Simulation summary

DFT-PBEsol run on monoclinic gold cadmium telluride Au2CdTe2 in P2_1/m, monoclinic finished: average DOS within approximately ±0.2 eV of the Fermi level = 0.385 states/eV per atom
DFT-r2SCAN run on tetragonal yttrium palladium telluride YPd5Te in P4/mmm, tetragonal finished: ΔH_f = -0.65 eV/atom
DFT-PBEsol run on trigonal Cd3Hg3Se5Te in P3m1, trigonal finished: elastic constant C44 = 12.50 GPa, polycrystalline Poisson's ratio ν (Hill average) = 0.369, polycrystalline longitudinal elastic wave velocity v_l = 3.170 km/s, aggregate shear-wave velocity V_S = 1.445 km/s, elastic Debye temperature θ_D = 156.8 K
HSEsol run on tetragonal hafnium rhodium indium silicide HfRh4In2Si in P4/mmm, tetragonal finished: average DOS within approximately ±0.2 eV of the Fermi level = 0.342 states/eV per atom
DFT-HSE06 run on MoSnS2Te2 in P-3m1 finished: calculated bandgap energy = 0.00 eV
DFT-HSE06 run on Ag2PbSiSe2Te2 in C2 finished: calculated bandgap energy = 1.40 eV
BLYP run on cubic Ta-W compound TaW2 in Fd-3m, cubic (remark: doubtful: it includes the strain energy of another functional's geometry) finished: ΔH_f = 0.10 eV/atom
HSE06+D3(BJ) run on triclinic mercury gallium chloride HgGaCl4 in P-1, triclinic finished: calculated E_g (direct) = 3.833 eV
rMS-RPBEl run on orthorhombic Mg-Zn compound Mg5Zn in Amm2, orthorhombic, +3% equibiaxial strain in (100) finished: average DOS within approximately ±0.2 eV of the Fermi level = 0.334 states/eV per atom
DFT-HSE06 run on Y3Ag4Al2 in C2/m finished: lowest zone-centre optic mode frequency (negative when imaginary) = 40.87 cm-1
DFT-PBEsol run on C11b molybdenum digermanide, +3% [100] uniaxial strain finished: calculated bandgap energy = 0.00 eV; vs expt.: unstrained MoGe2 (phase not stated): band gap 0 eV (metallic, no gap)
MACE-MPA-0 (machine-learned potential) run on TiAg2Al5 in I4/mmm, on the lattice of TiCo2Al5 finished: bulk modulus K = 225 GPa